DFT results

[r²SCAN+rVV10] Ru(0001), with a quarter layer of O in hcp hollows (2×2), band of the umbrella of CH3 bonded to Si (3 modes per cell) at the reacting site after the step SiMe3(NMe2) → SiMe3* + NMe2*, 1.0 nm² cell (remark: such values missed their lab check in r2SCAN+rVV10; the product may have lower forms): harmonic frequency ω of the band's lowest-frequency mode = 1257 cm^-1, upper end of the band's harmonic frequency range = 1267 cm^-1
[r²SCAN+rVV10] β-Si3N4(10-10) surface terminated with 4.5 NH2 and 4.5 NH per nm², band of the N-H stretch of NH bonded to two Si (2 modes per cell) at the reacting site after the step N-H* + Hf(NMe2)4 → N-Hf(NMe2)3* + HNMe2, 1.3 nm² cell (remark: such values missed their lab check in r2SCAN+rVV10; the product may have lower forms): harmonic frequency ω of the band's lowest-frequency mode = 3534 cm^-1, upper end of the band's harmonic frequency range = 3557 cm^-1
[r²SCAN+rVV10] α-cristobalite SiO2(101) with 4.9 single silanols per nm², band of the Si-O stretch of OH bonded to Si (mixed with the motion of the slab's own bonds; bend of OH bonded to Si; 6 modes per cell) at the reacting site after the step O-SiMe3* + WF6 → O-WF5* + SiMe3F (earlier: SiMe3(NMe2) binds at O-H and loses NMe2 as HNMe2), 1.6 nm² cell (remark: such values missed their lab check in r2SCAN+rVV10; the product may have lower forms): harmonic frequency ω of the band's lowest-frequency mode = 946 cm^-1, upper end of the band's harmonic frequency range = 990 cm^-1
[r²SCAN+rVV10] otherwise H-covered Si(001)-2×1, band of the antisymmetric Si-H stretch of SiH3 bonded to Si (2 modes per cell) at the reacting site after the step SiH3CH3(g) → SiH3* + CH3* (at the two atoms of one dimer (bare Si and bare Si)), 2.4 nm² cell (remark: the product may have lower forms): harmonic frequency ω of the band's lowest-frequency mode = 2201 cm^-1, upper end of the band's harmonic frequency range = 2211 cm^-1